Calculations on cubic CdSe(110) on LaLuO3(001) with r2SCAN+rVV10 yield an interface separation energy of 1.17 J/m^2, a shortest interfacial contact distance of 2.17 angstrom and an interface dipole potential of 1.01 eV.

With r2SCAN+rVV10, we obtain for TiSi2(021) (Cmcm) on Dy2O3(110) (remark: this method failed a lab check: work of separation) an interface separation energy of 1.46 J/m^2.

Calculations on FePt(001) deposited on FeAs2(101) with r2SCAN+rVV10 with HSE06 band edges (remark: this method failed a lab check: a barrier's change between two metals on one substrate) yield a Schottky barrier to the conduction band of 0.840 eV and a Schottky barrier to the valence band of 0.483 eV.

Calculations on the Mo(110)/TiO2-terminated cubic perovskite-structured SrTiO3(001) interface with r2SCAN+rVV10 (remark: this method failed a lab check: a work of adhesion's change between two substrates) yield a work of interfacial separation per unit area of 2.17 J/m^2, an adhesion energy W_ad (capped at twice the metal's surface energy) of 2.17 J/m^2 and a Young's contact angle of 111 degrees.

With r2SCAN+rVV10, we obtain for R-3c Al2O3(0001) on R-3 NaBiO3(0001) an interface separation energy of 1.21 J/m^2, a shortest interfacial contact distance of 1.91 angstrom and an interface dipole potential of 2.34 eV.

With r2SCAN+rVV10 with HSE06 band edges, we obtain for a ZrSeS/PtSeS heterobilayer (remark: this method failed a lab check: barrier for holes) a valence band offset E_v(bottom layer) − E_v(top layer) of -0.467 eV.

With HSE06 + spin-orbit coupling, we obtain for In0.125Ga0.875As/In0.3125Al0.4375Ga0.25As0.75P0.25 on GaAs(001) a conduction band offset E_c(second layer) − E_c(first layer) of 0.402 eV, a valence band offset E_v(first layer) − E_v(second layer) of 0.316 eV, a calculated band gap E_g of the first layer of 1.09 eV and a calculated band gap E_g of the second layer of 1.81 eV.

With r2SCAN+rVV10 with HSE06 band edges, we obtain for P63/mmc SrAgP(10-10) on F-43m GaAs(111)B, fit 2 a valence band offset E_v(film) − E_v(substrate) of 0.136 eV and a conduction band offset E_c(film) − E_c(substrate) of -0.227 eV.

Calculations on CaO(100) on TiS2(0001) with r2SCAN+rVV10 yield an interface separation energy of 0.499 J/m^2, a shortest interfacial contact distance of 3.04 angstrom and an interface dipole potential of -1.57 eV.

Calculations on a-Al2O3 with a Hf3Pb overlayer with r2SCAN (remark: a learned potential made the glass; this method failed a lab check: effective work function on HfO₂) yield an effective work function of 3.84 eV.

Calculations on Fd-3m C(111) on Fd-3m Ag2MoO4(110) with r2SCAN+rVV10 yield a shortest interfacial contact distance of 1.38 angstrom.

With r2SCAN, we obtain for GaZr on amorphous ZrO2 (remark: a learned potential made the glass) a Φ_m of the separated electrode of 3.52 eV and an unrelaxed W_sep of 2.67 J/m^2.

Calculations on a-ZrO2 with an AuPt overlayer with r2SCAN (remark: a learned potential made the glass) yield a Φ_m of the separated electrode of 5.25 eV and an unrelaxed W_sep of 0.971 J/m^2.

With r2SCAN+rVV10, we obtain for InTaO4(110) on Ca2Al2O5(010), coincidence cell 2 an interface separation energy of 1.89 J/m^2, a shortest interfacial contact distance of 1.78 angstrom and an interface dipole potential of -0.0334 eV.

Calculations on the BaAgP(0001)/Sm2O2Te(103) heterointerface with r2SCAN+rVV10 with HSE06 band edges (remark: 4f levels left out) yield a valence band offset E_v(film) − E_v(substrate) of 1.92 eV and a conduction band offset E_c(film) − E_c(substrate) of 0.631 eV.

Calculations on P4/mbm Nb3Si2(100) on Fm-3m TaN(100) with r2SCAN+rVV10 yield an interface separation energy of 3.20 J/m^2, a shortest interfacial contact distance of 2.16 angstrom and a contact potential difference Φ(film) − Φ(substrate) of 0.266 eV.

With r2SCAN+rVV10 with HSE06 band edges, we obtain for C2/m Ca3V2O8(100) on Cmc21 Si2N2O(110) a valence band offset E_v(film) − E_v(substrate) of -1.18 eV and a conduction band offset E_c(film) − E_c(substrate) of -2.83 eV.

With r2SCAN with hybrid band edges, we obtain for the interface between a-B0.7Ge0.3O1.65 and 4H-SiC (remark: a learned potential made the glass) a VBO (barrier for holes) of 3.28 eV.

Calculations on Tb/AlP(110) with r2SCAN yield a specific interface energy γ_i of -1.88 J/m^2.

With r2SCAN+rVV10, we obtain for InGaN2(100) [wurtzite (11-20)] on tetragonal BaTiO3(100) an interface separation energy of 2.70 J/m^2, a shortest interfacial contact distance of 1.99 angstrom and an interface dipole potential of -0.673 eV.

With r2SCAN+rVV10, we obtain for the Ir(001)/zircon-structured ZrSiO4(100) interface (remark: this method failed a lab check: a work of adhesion's change between two substrates) a work of interfacial separation per unit area of 1.27 J/m^2, an adhesion energy W_ad (capped at twice the metal's surface energy) of 1.27 J/m^2 and a Young's contact angle of 130 degrees.

Calculations on Nb(110) on La2O2Te(103) with r2SCAN+rVV10 (remark: this method failed a lab check: work of separation) yield an interface separation energy of 1.60 J/m^2.

With r2SCAN+rVV10 with HSE06 band edges, we obtain for the PbZrO3(100)/HgCdTe2(100) [zincblende (110)] heterointerface a valence band offset E_v(film) − E_v(substrate) of -0.838 eV and a conduction band offset E_c(film) − E_c(substrate) of 2.26 eV.

Calculations on Ag2GeO3 (space group P212121) with r2SCAN yield a ΔE_f of -1.0 eV/atom.